When the (1 0 3) surface of tetragonal LaPdGe (space group I4_1md, #109) is calculated with r2SCAN, the surface energy is 1.2 J/m2.

We ran r²SCAN+rVV10 on the (0001) surface of trigonal Au3InBi (space group P-3m1, #164) and found that its surface energy is 0.3 J/m2.

When the (0 0 1) surface of orthorhombic La2C2Te (space group Cmcm, #63) is calculated with r²SCAN+rVV10, the surface energy is 1.1 J/m2.

When the (0 0 1) surface of orthorhombic BaLuPt2 (space group Pmmn, #59) is calculated with r2SCAN, the surface energy is 0.2 J/m2.

We ran PBE on the (0001) surface of hexagonal SrLa4Y5 (space group P-6m2, #187) and found that its surface energy is 0.5 J/m2.

We ran r²SCAN+rVV10 on the (0 0 1) surface of monoclinic Hf2Te (space group C2/m, #12) and found that its surface energy is 0.8 J/m2.

When the (11-20) surface of hexagonal La3Mg3Ni2Au (space group P-6, #174) (non-spin-polarized) is calculated with r2SCAN, the surface energy is 0.9 J/m2.

We ran r²SCAN+rVV10 on the (001) surface of CsIr2Pt2Ga4 (space group P4/mmm) (another cut) and found that its surface energy is 0.7 J/m2.